Calculated properties

When the (100) surface of MoFeRhNi (I-4m2) (9.1 Å film) is calculated with SCAN+rVV10 (remark: doubtful), the total magnetic moment per atom is 0.66 Bohr magnetons per atom.
When SrRuFeO6 (P312) is calculated with WC (remark: doubtful), the total magnetic moment per atom is 0.00 Bohr magnetons per atom.
We ran TM on FeIr2Rh (I4/mmm) and found that its total magnetic moment per atom is 0.79 Bohr magnetons per atom.
We ran GAM on SrCoAsO6(11-20) (P312) (4.9 Å thick) and found that its total magnetic moment per atom is 0.22 Bohr magnetons per atom.
We ran PBEsol on NpBr3 (P63/m) and found that its total magnetic moment per atom is 1.00 Bohr magnetons per atom.
When YRuCo2Ga4(10-10) (R-3m) (3.5 Å thick) is calculated with HSE12s, the total magnetic moment per atom is 0.49 Bohr magnetons per atom.
We ran PBEsol on Hf2Ir2CoNiAl2 (P-4m2) and found that its total magnetic moment per atom is 0.14 Bohr magnetons per atom.
When Gd3CuO6 (P-1) is calculated with r2SCAN, the total magnetic moment per atom is 2.10 Bohr magnetons per atom.